4H-silicon carbide, P–O complex (P_C–Oᵢ), 4H polytype, charge 0, spin 1/2, on the quasi-cubic site of C, about C1 symmetry, nucleus: C with 4 Si at 1.84 to 1.89 Å, 1.87 Å from the atom with the most spin
functional: DD-PBE0 on HSE06 geometries
remark: this charge is never the stable one; probably depends on the cell's size; sensitive to the k-mesh; rough, as it's sensitive to the k-mesh
A_iso(¹³C): 53.7 MHz
dipolar ¹³C hyperfine coupling constant T (A∥ = a_iso + 2T): 0.72 MHz